Computed values

amorphous Si3N4 with 4.3 NH2 and 4.3 NH per nm², reaction N-H* + HfCp(NMe2)3 → N-Hf(C5H5)(NMe2)2* + HNMe2 (HfCp(NMe2)3 = (cyclopentadienyl)tris(dimethylamido)hafnium) at a full inhibitor layer of pivalic acid (bound by tBuCOOH + NH2* → C5H9O2* + NH3; 3.4 per nm²), less one molecule per cell,, 1.16 nm² cell, gas at 10 Pa by transition-state theory on ωB97M-V//r2SCAN+rVV10 (remark: not checked against measurements; from a constrained structure, not a true saddle; its edge-sharing tetrahedra may be unusually reactive; one patch of a glass that a learned potential made; the slab has a lower form; with estimated vibrations) => Arrhenius activation energy of the reaction from the adsorbed state (250 °C) 3.63 eV, log10 of the rate constant of the reaction from the adsorbed state in s⁻¹ (250 °C) -24.0, log10 of the reaction probability per collision (250 °C) -35.3